trigonal BeZnSe2 (P3m1), under +1.5% shear between [1-100] and [0001] by GGA-PBEsol → computed energy gap 2.18 eV
trigonal PbCdS2 (P3m1) by GGA-PBEsol → atomic volume 28.9 Å³/atom